Task: estimate the PBE0-D3(BJ)//ωB97X-D3(BJ) result for the gas-phase ion-pair formation e⁻ + CFClBr2 → CClBr2⁺ + F⁻ + e⁻ (remark: not checked against measurements).
Answer: thermodynamic energy threshold E$_{thr}$ at 0 K 8.97 eV

Task: estimate the B2GP-PLYP-D3(BJ)//ωB97X-D3(BJ) result for ion-pair production in the gas phase (e + AlH$_3$(AsH$_3$) → AsH$_3$⁺ + AlH$_3$⁻ + e) (remark: not checked against measurements).
Answer: thermodynamic energy threshold E$_{thr}$ at 0 K 9.85 eV

Task: estimate the PBE0-D3(BJ)//ωB97X-D3(BJ) result for the gas-phase dissociative ionization e⁻ + MoCl4(OtBu) → MoCl3(OtBu) + Cl⁺ + 2 e⁻ (remark: not checked against measurements).
Answer: thermodynamic energy threshold E$_{thr}$ at 0 K 15.39 eV

Q: What does ωB97M-V//ωB97X-D3(BJ) give for the gas-phase dissociative electron attachment e⁻ + TiCp(OH) → TiCp + OH⁻ (remark: not checked against measurements; a ground state's spin is unsure)?
A: The thermodynamic energy threshold E$_{thr}$ at 0 K is 3.81 eV.

Task: estimate the B2GP-PLYP-D3(BJ)//ωB97X-D3(BJ) result for the gas-phase dissociative ionization e⁻ + MoH(CO)2 → Mo(CO)2⁺ + H + 2 e⁻ (remark: not checked against measurements).
Answer: thermodynamic energy threshold E$_{thr}$ at 0 K 9.85 eV

Task: estimate the PBE0-D3(BJ)//ωB97X-D3(BJ) result for the gas-phase dissociative ionization e⁻ + ZrMeCl3 → ZrCl3 + CH3⁺ + 2 e⁻ (remark: not checked against measurements).
Answer: thermodynamic energy threshold E$_{thr}$ at 0 K 12.94 eV

Task: estimate the r2SCAN-D4//ωB97X-D3(BJ) result for the gas-phase dissociative electron attachment e⁻ + HfH(NMe2)3 → HfH(NMe2)2⁻ + NMe2 (remark: not checked against measurements).
Answer: thermodynamic energy threshold E$_{thr}$ at 0 K 4.02 eV

Task: estimate the PBE0-D3(BJ)//ωB97X-D3(BJ) result for the gas-phase electron-impact dissociative ionization e + GeF$_2$Cl → GeF$_2$⁺ + Cl + 2e (remark: not checked against measurements).
Answer: thermodynamic energy threshold E$_{thr}$ at 0 K 13.16 eV

Q: What does CCSD(T)//ωB97X-D3(BJ) give for electron-impact ion-pair formation from gas-phase CH$_3$CF$_3$ giving rearranged CF$_3$CH$_2$⁺ and H⁻ (parent molecule: 1,1,1-trifluoroethane) (remark: not checked against measurements)?
A: The thermodynamic energy threshold E$_{thr}$ at 0 K is 12.81 eV.

Q: What does B2GP-PLYP-D3(BJ)//ωB97X-D3(BJ) give for the gas-phase electron-impact dissociative ionization e + RhOF$_2$ → RhF$_2$⁺ + O + 2e (remark: not checked against measurements)?
A: The thermodynamic energy threshold E$_{thr}$ at 0 K is 14.23 eV.

Task: estimate the B2GP-PLYP-D3(BJ)//ωB97X-D3(BJ) result for the gas-phase ion-pair formation e⁻ + SeOF → SeO⁺ + F⁻ + e⁻ (remark: not checked against measurements).
Answer: thermodynamic energy threshold E$_{thr}$ at 0 K 9.82 eV

Q: What does B2GP-PLYP-D3(BJ)//ωB97X-D3(BJ) give for the gas-phase dissociative electron attachment e⁻ + RhF5 → RhF4⁻ + F (remark: not checked against measurements)?
A: The thermodynamic energy threshold E$_{thr}$ at 0 K is -3.36 eV.

Q: What does r2SCAN-D4//ωB97X-D3(BJ) give for the polar dissociation of an isolated InCl$_2$(PH$_3$) molecule to InCl(PH$_3$)⁺ and Cl⁻ by electron impact (remark: not checked against measurements)?
A: The thermodynamic energy threshold E$_{thr}$ at 0 K is 6.88 eV.

Task: estimate the PBE0-D3(BJ)//ωB97X-D3(BJ) result for the gas-phase dissociative electron attachment e⁻ + TaCl4(OtBu) → TaCl4 + OtBu⁻ (remark: not checked against measurements).
Answer: thermodynamic energy threshold E$_{thr}$ at 0 K 2.51 eV

Task: estimate the ωB97M-V//ωB97X-D3(BJ) result for the gas-phase dissociative ionization e⁻ + ZrCl4(NCMe) → ZrCl4 + MeCN⁺ + 2 e⁻ (NCMe: acetonitrile) (remark: not checked against measurements).
Answer: thermodynamic energy threshold E$_{thr}$ at 0 K 12.59 eV

Task: estimate the PBE0-D3(BJ)//ωB97X-D3(BJ) result for the gas-phase ion-pair formation e⁻ + SiMe(NMe2)3 → SiMe(NMe2)2⁺ + NMe2⁻ + e⁻ (remark: not checked against measurements).
Answer: thermodynamic energy threshold E$_{thr}$ at 0 K 8.75 eV

Q: What does CCSD(T)//ωB97X-D3(BJ) give for the gas-phase reaction e + IrBr$_2$ → IrBr + Br⁺ + 2e (remark: not checked against measurements; includes a large, rough spin-orbit shift)?
A: The thermodynamic energy threshold E$_{thr}$ at 0 K is 15.09 eV.

Task: estimate the CCSD(T)//ωB97X-D3(BJ) result for the gas-phase dissociative ionization e⁻ + SnI2 → SnI⁺ + I + 2 e⁻ (remark: not checked against measurements).
Answer: thermodynamic energy threshold E$_{thr}$ at 0 K 9.54 eV

Q: What does r2SCAN-D4//ωB97X-D3(BJ) give for the gas-phase dissociative electron attachment e⁻ + Ga(CH2Ph)Cl2 → Ga(CH2Ph)Cl⁻ + Cl (remark: not checked against measurements)?
A: The thermodynamic energy threshold E$_{thr}$ at 0 K is 2.08 eV.

Task: estimate the B2GP-PLYP-D3(BJ)//ωB97X-D3(BJ) result for the gas-phase DEA channel Co(SiH$_3$)(CO) + e⁻ → Co(CO)⁻ + SiH$_3$ (remark: not checked against measurements).
Answer: thermodynamic energy threshold E$_{thr}$ at 0 K 2.10 eV

Q: What does CCSD(T)//ωB97X-D3(BJ) give for the gas-phase electron-impact dissociative ionization e + InCl$_3$(AsH$_3$) → InCl$_2$(AsH$_3$)⁺ + Cl + 2e (remark: not checked against measurements)?
A: The thermodynamic energy threshold E$_{thr}$ at 0 K is 10.92 eV.

Task: estimate the B2GP-PLYP-D3(BJ)//ωB97X-D3(BJ) result for the gas-phase dissociative electron attachment e⁻ + SnH3(NHtBu) → SnH2(NHtBu)⁻ + H (remark: not checked against measurements).
Answer: thermodynamic energy threshold E$_{thr}$ at 0 K 1.15 eV

Task: estimate the ωB97M-V//ωB97X-D3(BJ) result for the gas-phase reaction e + SiCl$_3$Br → SiCl$_2$Br + Cl⁺ + 2e (remark: not checked against measurements).
Answer: thermodynamic energy threshold E$_{thr}$ at 0 K 17.66 eV

Task: estimate the r2SCAN-D4//ωB97X-D3(BJ) result for the dissociative attachment of a free electron to SnCl$_2$I$_2$ (gas phase, products SnCl$_2$I⁻ and I) (remark: not checked against measurements).
Answer: thermodynamic energy threshold E$_{thr}$ at 0 K -1.63 eV

Task: estimate the r2SCAN-D4//ωB97X-D3(BJ) result for the gas-phase dissociative ionization e⁻ + SiMeI2 → SiMeI + I⁺ + 2 e⁻ (remark: not checked against measurements).
Answer: thermodynamic energy threshold E$_{thr}$ at 0 K 12.62 eV

Task: estimate the B2GP-PLYP-D3(BJ)//ωB97X-D3(BJ) result for the ionizing electron–GaH$_2$(AsH$_3$) collision producing GaH$_2$ + AsH$_3$⁺ + 2e in the gas phase (remark: not checked against measurements).
Answer: thermodynamic energy threshold E$_{thr}$ at 0 K 10.04 eV

Q: What does B2GP-PLYP-D3(BJ)//ωB97X-D3(BJ) give for the gas-phase DEA channel Ru(CO)$_3$(PF$_3$) + e⁻ → Ru(CO)$_2$(PF$_3$)⁻ + CO (remark: not checked against measurements)?
A: The thermodynamic energy threshold E$_{thr}$ at 0 K is -0.35 eV.

Q: What does B2GP-PLYP-D3(BJ)//ωB97X-D3(BJ) give for the gas-phase dissociative ionization e⁻ + MnCpF → MnF⁺ + Cp + 2 e⁻ (remark: not checked against measurements)?
A: The thermodynamic energy threshold E$_{thr}$ at 0 K is 11.29 eV.

Task: estimate the B2GP-PLYP-D3(BJ)//ωB97X-D3(BJ) result for the gas-phase ion-pair formation e⁻ + Si(CH2SiMe3)Cl3 → SiCl3⁻ + CH2SiMe3⁺ (rearranged) + e⁻ (remark: not checked against measurements).
Answer: thermodynamic energy threshold E$_{thr}$ at 0 K 7.64 eV

Task: estimate the r2SCAN-D4//ωB97X-D3(BJ) result for the gas-phase DEA channel CoCl$_2$(AsH$_3$) + e⁻ → CoCl$_2$⁻ + AsH$_3$ (remark: not checked against measurements).
Answer: thermodynamic energy threshold E$_{thr}$ at 0 K -1.93 eV

Q: What does ωB97M-V//ωB97X-D3(BJ) give for the gas-phase ion-pair formation e⁻ + W(NtBu)(NMe2)2 → W(NtBu)(NMe2)⁺ + NMe2⁻ + e⁻ (remark: not checked against measurements; a ground state's spin is unsure; spin-contaminated)?
A: The thermodynamic energy threshold E$_{thr}$ at 0 K is 9.76 eV.

Q: What does ωB97M-V//ωB97X-D3(BJ) give for the gas-phase ion-pair formation e⁻ + Zr(OMe)4(NH3) → Zr(OMe)4⁻ + NH3⁺ + e⁻ (remark: not checked against measurements)?
A: The thermodynamic energy threshold E$_{thr}$ at 0 K is 11.19 eV.